First-principles data

MnSc$_{2}$VO$_{6}$ (#1)
functional: r²SCAN+U
frequency of the highest phonon mode: 732 cm⁻¹
highest long-wavelength LO phonon frequency ω$_{LO}$: 732 cm⁻¹
mean vibrational frequency: 361 cm⁻¹
Debye characteristic temperature from the first moment of the phonon spectrum: 692 K
largest phonon band gap: 0 cm⁻¹
zero-point energy: 67.0 meV atom⁻¹

HgGa$_{2}$Se$_{2}$ (#166)
functional: r²SCAN+rVV10
remark: At 298 K the displacement of Hg is too large for harmonic theory to hold
frequency of the highest phonon mode: 311 cm⁻¹
mean vibrational frequency: 135 cm⁻¹
Debye characteristic temperature from the first moment of the phonon spectrum: 259 K
largest phonon band gap: 54 cm⁻¹
zero-point energy: 25.1 meV atom⁻¹
gravimetric heat capacity at constant volume (298 K): 0.238 J/(g K)

AuPClF$_{3}$ (#62)
functional: r²SCAN+rVV10
frequency of the highest phonon mode: 944 cm⁻¹
highest long-wavelength LO phonon frequency ω$_{LO}$: 939 cm⁻¹
mean vibrational frequency: 313 cm⁻¹
Debye characteristic temperature from the first moment of the phonon spectrum: 600 K
largest phonon band gap: 341 cm⁻¹
zero-point energy: 58.1 meV atom⁻¹

K$_{2}$Sb(CO$_{3}$)(PO$_{4}$) (#11)
functional: r2SCAN
frequency of the highest phonon mode: 1735 cm⁻¹
highest long-wavelength LO phonon frequency ω$_{LO}$: 1735 cm⁻¹
mean vibrational frequency: 451 cm⁻¹
Debye characteristic temperature from the first moment of the phonon spectrum: 865 K
largest phonon band gap: 334 cm⁻¹
zero-point energy: 83.8 meV atom⁻¹

CuIn$_{3}$Sb$_{2}$Te$_{2}$ (#115)
functional: r²SCAN+rVV10
remark: may be too low, without LO-TO splitting
frequency of the highest phonon mode: 194 cm⁻¹

MnSeO$_{4}$ (#62)
functional: r²SCAN+U
frequency of the highest phonon mode: 939 cm⁻¹
highest long-wavelength LO phonon frequency ω$_{LO}$: 939 cm⁻¹
mean vibrational frequency: 379 cm⁻¹
Debye characteristic temperature from the first moment of the phonon spectrum: 728 K
largest phonon band gap: 270 cm⁻¹
zero-point energy: 70.6 meV atom⁻¹

CuRhF6 (R-3)
functional: r2SCAN
frequency of the highest phonon mode: 643 cm⁻¹
highest long-wavelength LO phonon frequency ω$_{LO}$: 643 cm⁻¹
mean vibrational frequency: 308 cm⁻¹
Debye characteristic temperature from the first moment of the phonon spectrum: 591 K
largest phonon band gap: 28 cm⁻¹
zero-point energy: 57.3 meV atom⁻¹

Ba3FeSbO7 (I4mm)
functional: r²SCAN+U
frequency of the highest phonon mode: 765 cm⁻¹
highest long-wavelength LO phonon frequency ω$_{LO}$: 711 cm⁻¹
mean vibrational frequency: 284 cm⁻¹
Debye characteristic temperature from the first moment of the phonon spectrum: 544 K
largest phonon band gap: 11 cm⁻¹
zero-point energy: 52.8 meV atom⁻¹

Ti(TeO$_{3}$)$_{2}$ (#14)
functional: r2SCAN
frequency of the highest phonon mode: 886 cm⁻¹
highest long-wavelength LO phonon frequency ω$_{LO}$: 881 cm⁻¹
mean vibrational frequency: 352 cm⁻¹
Debye characteristic temperature from the first moment of the phonon spectrum: 675 K
largest phonon band gap: 69 cm⁻¹
zero-point energy: 65.5 meV atom⁻¹

CuAl$_{2}$O$_{4}$ (#8)
functional: r2SCAN
remark: may be too low, without LO-TO splitting
frequency of the highest phonon mode: 770 cm⁻¹

LiGaAs$_{2}$O$_{7}$ (#5)
functional: r2SCAN
frequency of the highest phonon mode: 1013 cm⁻¹
highest long-wavelength LO phonon frequency ω$_{LO}$: 1013 cm⁻¹
mean vibrational frequency: 413 cm⁻¹
Debye characteristic temperature from the first moment of the phonon spectrum: 793 K
largest phonon band gap: 179 cm⁻¹
zero-point energy: 76.9 meV atom⁻¹

YBaTe2F (P4/mmm, no. 123)
functional: r²SCAN+rVV10
frequency of the highest phonon mode: 489 cm⁻¹
highest long-wavelength LO phonon frequency ω$_{LO}$: 442 cm⁻¹
mean vibrational frequency: 125 cm⁻¹
Debye characteristic temperature from the first moment of the phonon spectrum: 241 K
largest phonon band gap: 148 cm⁻¹
zero-point energy: 23.3 meV atom⁻¹

Ti(CO$_{3}$)$_{2}$ (#14)
functional: r2SCAN
frequency of the highest phonon mode: 1660 cm⁻¹
highest long-wavelength LO phonon frequency ω$_{LO}$: 1655 cm⁻¹
mean vibrational frequency: 600 cm⁻¹
Debye characteristic temperature from the first moment of the phonon spectrum: 1151 K
largest phonon band gap: 340 cm⁻¹
zero-point energy: 111.6 meV atom⁻¹

GaO (P41212)
functional: r2SCAN
frequency of the highest phonon mode: 815 cm⁻¹
mean vibrational frequency: 340 cm⁻¹
Debye characteristic temperature from the first moment of the phonon spectrum: 652 K
largest phonon band gap: 115 cm⁻¹
zero-point energy: 63.2 meV atom⁻¹
gravimetric heat capacity at constant volume (298 K): 0.453 J/(g K)

InAlSeS$_{2}$ (#36)
functional: r²SCAN+rVV10
frequency of the highest phonon mode: 517 cm⁻¹
highest long-wavelength LO phonon frequency ω$_{LO}$: 517 cm⁻¹
mean vibrational frequency: 214 cm⁻¹
Debye characteristic temperature from the first moment of the phonon spectrum: 411 K
largest phonon band gap: 43 cm⁻¹
zero-point energy: 39.9 meV atom⁻¹

Zr$_{6}$Co$_{23}$ (#225)
functional: r2SCAN
frequency of the highest phonon mode: 319 cm⁻¹
mean vibrational frequency: 197 cm⁻¹
Debye characteristic temperature from the first moment of the phonon spectrum: 378 K
largest phonon band gap: 0 cm⁻¹
zero-point energy: 36.7 meV atom⁻¹
gravimetric heat capacity at constant volume (298 K): 0.351 J/(g K)

CsZn2BO3Cl2 (No. 155)
functional: r2SCAN
frequency of the highest phonon mode: 1330 cm⁻¹
highest long-wavelength LO phonon frequency ω$_{LO}$: 1313 cm⁻¹
mean vibrational frequency: 347 cm⁻¹
Debye characteristic temperature from the first moment of the phonon spectrum: 666 K
largest phonon band gap: 284 cm⁻¹
zero-point energy: 64.6 meV atom⁻¹

Pd$_{21}$Ge$_{8}$ (#88)
functional: r2SCAN
frequency of the highest phonon mode: 245 cm⁻¹
mean vibrational frequency: 139 cm⁻¹
Debye characteristic temperature from the first moment of the phonon spectrum: 267 K
largest phonon band gap: 0 cm⁻¹
zero-point energy: 25.8 meV atom⁻¹
gravimetric heat capacity at constant volume (298 K): 0.246 J/(g K)

BaCu$_{2}$GeS$_{4}$ (#152)
functional: r2SCAN
frequency of the highest phonon mode: 401 cm⁻¹
highest long-wavelength LO phonon frequency ω$_{LO}$: 401 cm⁻¹
mean vibrational frequency: 188 cm⁻¹
Debye characteristic temperature from the first moment of the phonon spectrum: 361 K
largest phonon band gap: 59 cm⁻¹
zero-point energy: 35.0 meV atom⁻¹

BiIrO$_{4}$ (#14)
functional: r2SCAN
remark: may be too low, without LO-TO splitting
frequency of the highest phonon mode: 676 cm⁻¹

VO (Pmmn)
functional: r²SCAN+U
frequency of the highest phonon mode: 614 cm⁻¹
highest long-wavelength LO phonon frequency ω$_{LO}$: 614 cm⁻¹
mean vibrational frequency: 347 cm⁻¹
Debye characteristic temperature from the first moment of the phonon spectrum: 667 K
largest phonon band gap: 51 cm⁻¹
zero-point energy: 64.6 meV atom⁻¹
lab value: VO (Fm-3m): Debye temperature = 614 K

Dy3Ag4Sn4 (Immm)
functional: r2SCAN
remark: has imaginary modes
frequency of the highest phonon mode: 193 cm⁻¹

Na$_{2}$MgSiO$_{4}$ (#7)
functional: r2SCAN
frequency of the highest phonon mode: 996 cm⁻¹
highest long-wavelength LO phonon frequency ω$_{LO}$: 996 cm⁻¹
mean vibrational frequency: 408 cm⁻¹
Debye characteristic temperature from the first moment of the phonon spectrum: 783 K
largest phonon band gap: 231 cm⁻¹
zero-point energy: 75.9 meV atom⁻¹

Na2NiInF7 (Pnma)
functional: r²SCAN+U
frequency of the highest phonon mode: 554 cm⁻¹
highest long-wavelength LO phonon frequency ω$_{LO}$: 548 cm⁻¹
mean vibrational frequency: 254 cm⁻¹
Debye characteristic temperature from the first moment of the phonon spectrum: 488 K
largest phonon band gap: 0 cm⁻¹
zero-point energy: 47.3 meV atom⁻¹

face-centered cubic Ac
functional: r2SCAN
frequency of the highest phonon mode: 64 cm⁻¹
mean vibrational frequency: 46 cm⁻¹
Debye characteristic temperature from the first moment of the phonon spectrum: 88 K
largest phonon band gap: 0 cm⁻¹
zero-point energy: 8.5 meV atom⁻¹
gravimetric heat capacity at constant volume (298 K): 0.109 J/(g K)

MgTa$_{2}$S$_{4}$ (#44)
functional: r2SCAN
frequency of the highest phonon mode: 417 cm⁻¹
highest long-wavelength LO phonon frequency ω$_{LO}$: 414 cm⁻¹
mean vibrational frequency: 250 cm⁻¹
Debye characteristic temperature from the first moment of the phonon spectrum: 479 K
largest phonon band gap: 0 cm⁻¹
zero-point energy: 46.4 meV atom⁻¹

NaP$_{2}$ (#12)
functional: r2SCAN
frequency of the highest phonon mode: 504 cm⁻¹
highest long-wavelength LO phonon frequency ω$_{LO}$: 504 cm⁻¹
mean vibrational frequency: 230 cm⁻¹
Debye characteristic temperature from the first moment of the phonon spectrum: 441 K
largest phonon band gap: 143 cm⁻¹
zero-point energy: 42.7 meV atom⁻¹

HgBeSe$_{2}$ (#33)
functional: r2SCAN
frequency of the highest phonon mode: 511 cm⁻¹
highest long-wavelength LO phonon frequency ω$_{LO}$: 511 cm⁻¹
mean vibrational frequency: 203 cm⁻¹
Debye characteristic temperature from the first moment of the phonon spectrum: 390 K
largest phonon band gap: 211 cm⁻¹
zero-point energy: 37.8 meV atom⁻¹

HgCd2O3 (R-3m)
functional: r2SCAN
frequency of the highest phonon mode: 715 cm⁻¹
highest long-wavelength LO phonon frequency ω$_{LO}$: 714 cm⁻¹

Mg2Te3 (C2/c)
functional: r²SCAN+rVV10
frequency of the highest phonon mode: 292 cm⁻¹
highest long-wavelength LO phonon frequency ω$_{LO}$: 281 cm⁻¹
mean vibrational frequency: 134 cm⁻¹
Debye characteristic temperature from the first moment of the phonon spectrum: 256 K
largest phonon band gap: 21 cm⁻¹
zero-point energy: 24.8 meV atom⁻¹

Sr$_{3}$ErRhO$_{6}$ (#167)
functional: r2SCAN
frequency of the highest phonon mode: 604 cm⁻¹
highest long-wavelength LO phonon frequency ω$_{LO}$: 604 cm⁻¹
mean vibrational frequency: 291 cm⁻¹
Debye characteristic temperature from the first moment of the phonon spectrum: 558 K
largest phonon band gap: 19 cm⁻¹
zero-point energy: 54.1 meV atom⁻¹

cubic double perovskite BaBiO$_{3}$
functional: r2SCAN
remark: has imaginary modes; may be too low, without LO-TO splitting
frequency of the highest phonon mode: 587 cm⁻¹